{"formula": "w-AlN", "case": "pair made of calcium incorporated on the aluminum sublattice and calcium incorporated on the aluminum sublattice, q = 0, S = 1, approximate C1 symmetry", "xc": "HSE06", "N↑ − N↓ summed over all Al atoms [electrons]": -0.01, "N↑ − N↓ summed over all Ca atoms [electrons]": 0.10, "N↑ − N↓ summed over all N atoms [electrons]": 1.91}
{"formula": "α-Al2O3", "case": "pair made of fluorine incorporated on the oxygen sublattice and zinc incorporated on the aluminum sublattice, q = +1, S = 1/2, approximately C1 symmetry", "xc": "HSE06", "N↑ − N↓ summed over all Al atoms [electrons]": -0.02, "N↑ − N↓ summed over all F atoms [electrons]": 0.00, "N↑ − N↓ summed over all O atoms [electrons]": 1.00, "N↑ − N↓ summed over all Zn atoms [electrons]": 0.02}